Computed values

compound, space group, functional, remark, bulk modulus B0 [GPa]
trigonal Al6NAs5, "P3m1, #156", GFN1-xTB (tight binding), doubtful: the cell is unstable against strain in DFT, 70